Calculated properties

- MgO, N_O, charge +1, spin 1, about D3d symmetry, nucleus: Mg with 5 O at 2.01 to 2.10 Å and 1 N at 2.22 Å, 2.22 Å from the atom with the most spin, mean of 6 alike: PBEsol on HSE06 geometries CQ(²⁵Mg) 0.31 MHz, net spin within the atom's Voronoi cell 0.010 electrons